According to r2SCAN, lead substituting for silver (next to 2 Ag, 6 Ca and 1 Sr) in orthorhombic ordered Sr<sub>0.25</sub>Ca<sub>0.75</sub>Ag (space group Pmm2) (1/16 substitution) has an a-axis lattice constant of 4.162 Å, a b lattice parameter of 4.686 Å, a cell length c of 11.62 Å, a mean dopant-site bond length (CN = 9) of 3.214 Å and a volume change per atom of 1.153 %. At the r2SCAN level, the (10-10) hexagonal TiPdIn surface (space group P6<sub>3</sub>/mmc) (film 12.0 angstroms in thickness) shows an E<sub>vac</sub> − E<sub>F</sub> of 4.8 eV. At the PET-MAD-S 1.6 (machine-learned potential) level, a neutral Hf interstitial in HfTiMo2N2 (space group Pm) (24-atom cell, from the pure elements) shows a ΔE<sub>f</sub> of 7.2 eV. At the r2SCAN level, boron substituting for carbon in titanium aluminium carbide 312 MAX phase (1/16 substitution) shows a ΔE<sub>sub</sub> of 1.5 eV. According to PBEsol, a neutral gold vacancy in orthorhombic sodium aurate (space group Cmcm) (relative to the pure elements, supercell of 48 atoms) has a ΔE<sub>f</sub> of 3.0 eV. At the r2SCAN level, the (1 1 0) tetragonal V<sub>5</sub>Mo<sub>4</sub>Rh surface (space group P4/mmm) (film 6.4 angstroms in thickness) (remark: doubtful) shows a density of states within about 0.2 eV of the Fermi energy of 1.209 states/eV per atom. According to HSE06, chromium substituting for cadmium in cubic cadmium monosulfide (space group F-43m) (1/16 substitution) (remark: doubtful: it includes the strain energy of another functional's geometry) has a ΔE<sub>sub</sub> of 0.6 eV. At the rev-vdW-DF2 level, the (0 1 0) monoclinic InGaNAs surface (space group Cm) (film 5.5 angstroms in thickness) shows an E<sub>vac</sub> − E<sub>CBM</sub> of 4.6 eV. At the optB86b-vdW level, the (1 1 0) tetragonal Ga<sub>2</sub>GeSe surface (space group I-42d) (film 10.1 angstroms in thickness) shows an ionization potential of 4.9 eV. At the LDA level, the (11-20) rhombohedral IrCo<sub>3</sub>Ni surface (space group R3m) (film 5.1 angstroms in thickness) shows a density of states within about 0.2 eV of the Fermi energy of 1.481 states/eV per atom, a spin polarization near the Fermi level of -38.16 % and a largest atomic spin magnetic moment of 1.864 μ_B. At the vdW-DF3-opt1 level, Hf substituting for Ti in TiNi4Cu (space group F-43m) (1 in 4) shows a density of states within about 0.4 eV of the Fermi energy of 0.721 states/eV per atom. According to PBEsol, a thin (10-11)-oriented layer of MgAg<sub>3</sub>Ga<sub>3</sub> (approximately 13 Å thick, indexed in the ordered unit cell, with Zn on the outermost Ag sites) has a mean nearest-neighbour distance of 2.619 Å, a separation of the outermost nuclei along the surface normal of 9.911 Å and a substituent–host nearest-neighbor distance in the film of 2.529 Å. At the r2SCAN+SOC level, the (001) surface of VMo2 (space group Cmcm) (13.0 Å film) shows an E<sub>vac</sub> − E<sub>F</sub> of 4.6 eV. According to r2SCAN, barium substituting for cesium in tetragonal CsCl<sub>2</sub> (space group I4/mmm) (1/10 substitution) has a net spin magnetisation per cell of 1 μ_B and a largest atomic spin magnetic moment of 0.447 μ_B. At the PBEsol+DMFT level, rhombohedral Fe<sub>2</sub>TlSnO<sub>6</sub> (space group R3) shows a maximum dynamically screened moment of a d shell in the paramagnetic state of 4.753 μ_B and an instantaneous d-shell moment (maximum over sites) of 4.777 μ_B. At the r2SCAN level, tetragonal K<sub>2</sub>CdSnS<sub>4</sub> (space group I-42m) shows an average volume per atom of 26 A^3/atom. At the PBEsol level, monoclinic BaCa<sub>3</sub>Zn<sub>4</sub>Sn<sub>4</sub> (space group Cm) shows a density of states within about 0.4 eV of the Fermi energy of 0.182 states/eV per atom. At the PBEsol level, triclinic ordered Zn<sub>0.375</sub>Cd<sub>0.625</sub>Te (space group P1) shows an E<sub>f</sub> of -0.3 eV/atom. At the vdW-DF2 level, lead substituting for gallium (site 2 of 2) in tetragonal Rh<sub>4</sub>CuZnGa<sub>2</sub> (space group P4/mmm) (1/8 substitution) shows a density of states within about 0.4 eV of the Fermi energy of 0.577 states/eV per atom. According to PBEsol, germanium substituting for indium in tetragonal ordered Sc<sub>0.75</sub>In<sub>0.25</sub>N (space group I4/mmm) (1/4 substitution) has a calculated maximum gap around the Fermi energy of 0.361 eV and a calculated energy of the lowest unoccupied state relative to the highest occupied state of 0.000 eV. At the PBEsol level, Sc substituting for Ca in CaAl2O4 (space group P21/m) (1 in 4) shows a net spin magnetisation per cell of 1 μ_B and a largest atomic spin magnetic moment of 0.493 μ_B. According to r2SCAN, iron substituting for gallium (site 2 of 2) in triclinic InGaBAs<sub>3</sub> (space group P1) (1/4 substitution) (remark: doubtful: the moment doesn't fit the electron count, so bands are partly filled on this k-mesh) has a net spin magnetisation per cell of 3.222 μ_B and a largest atomic spin magnetic moment of 2.948 μ_B. According to MACE-MPA-0 (machine-learned potential), neutral interstitial magnesium in trigonal BaMgAu (space group P31m) (relative to the pure elements, supercell of 27 atoms) has a ΔE<sub>f</sub> of 1.5 eV. At the LAK level, a freestanding sheet of monoclinic ordered W<sub>0.5</sub>Mo<sub>0.5</sub>O<sub>3</sub> (space group Pm) (layer count 2) (remark: doubtful) shows an ionization potential of 9.2 eV.